DFT-HSE06 gives Hf<sub>2</sub>NbIn intermetallic (Cmcm, no. 63) a density of states within about 0.2 eV of the Fermi energy of 0.674 states/eV per atom. OFR2 gives Zr5Te4 (I4/m) (-0.8% biaxial strain in the (001) plane) a density of states within about 0.2 eV of the Fermi energy of 0.603 states/eV per atom.